Simulation summary

aqueous [MoO2(O2)(H2O)2], roughly trigonal prismatic, singlet, ligand bound by 2 O; ligand, in any protonation state: peroxide by B3LYP-D4/C-PCM with no outer waters -> Mo–ligand bond length (O donor) 1.951 Å, r(Mo-oxo) 1.717 Å, length of the Mo–O(aqua) bond 2.213 Å